[r²SCAN+U] CsCr2ThO8 (P-1): electron effective mass = 3.30 m_e
[r²SCAN+rVV10] MnN₂S₂ (P-1, No. 2): electron effective mass = 1.30 m_e
[r²SCAN+rVV10] HgTaI6 (C2/m): electron effective mass = 0.34 m_e
[DFT-r2SCAN] potassium cadmium oxide (K₆CdO₄) (P6₃mc, No. 186): electron effective mass = 0.45 m_e
[r²SCAN+rVV10] Mg(H2PO4)2·2H2O (P21/c): electron effective mass = 0.50 m_e
[DFT-r2SCAN] calcium cobalt boride (CaCoB₁₄) (Imma, No. 74): electron effective mass = 0.61 m_e
[r²SCAN+rVV10] cesium gallium plutonium chloride (CsGaPu₂Cl₈) (P2/m, No. 10): electron effective mass = 16.00 m_e
[r²SCAN+rVV10] Rb4GeS4 (P42/nmc): electron effective mass = 0.46 m_e